Simulation summary

formula; symmetry; method; ΔEf [eV/atom]
trigonal Li3H2F; P-3m1; RPA@r²SCAN; -1.4
triclinic Sc3CuO6; P-1; SevenNet-l3i5+D3(BJ) (machine-learned potential); -2.8